| Compound | Symmetry | Case | Functional | Remark | Result |
|---|---|---|---|---|---|
| scandium(III) telluride (Sc2Te3) | R-3c | (0001) surface plane, 13.2 Å thick film | optPBE-vdW | - | ionisation energy 5.7 eV |
| HfFe2Si2(010) | Pbcm | 3.5 Å thick film | TM | doubtful | vacuum work function 4.4 eV |
| Zr2YN3 | I4/mmm | P_N (next to 1 Y and 5 Zr), on 1 of 15 sublattice sites | LDA | - | near-Fermi-level density of states (DOS, window half-width ≈ 0.4 eV) 0.266 states/eV per atom |
| HgCd2O3(10-10) | R-3m | 3.9 Å thick film | HLE17 | doubtful: the run may have ended in a false, metastable or unconverged electronic or spin state | near-Fermi-level density of states (DOS, window half-width ≈ 0.2 eV) 0.367 states/eV per atom |
| SnHfSe2Te2 | P3m1 | Cl_Te (next to 3 Sn), on 1 of 8 sublattice sites | mBEEF | - | near-Fermi-level density of states (DOS, window half-width ≈ 0.4 eV) 0.219 states/eV per atom |
| NbPt3 | Pmmn | - | r2SCAN+SOC | - | near-Fermi-level density of states (DOS, window half-width ≈ 0.2 eV) 0.553 states/eV per atom |
| GaCd2LiSe4 | I-4 | Na_Li, on 1 of 4 sublattice sites | r2SCAN | - | substitution energy 0.5 eV |
| Nb2PtS6 | - | v_S^0 (site 1 of 3) in a sheet, 27 atoms/cell | r2SCAN | - | near-Fermi-level density of states (DOS, window half-width ≈ 0.4 eV) 0.254 states/eV per atom |